Computed values

At the r2SCANh level, ordered AgGa0.875Al0.125O2 in P1 shows a magnetic moment of 0.00 μB per atom.

According to r2SCAN meta-GGA, Fe2Ni in Cmcm has a magnetic moment of 2.19 μB per atom.